Computed values

According to LAK on r2SCAN geometries, an O atom (bonded to 4 In at 2.07 to 2.32 Å) in underdense amorphous InGaZnO4 of density 5.53 g/cm³ (defect-free quenched configuration #3) (remark: such values missed their lab check; a learned potential made the glass; the sign means little, as η is near 1) has a ¹⁷O NMR quadrupolar coupling parameter C_Q of 2.22 MHz.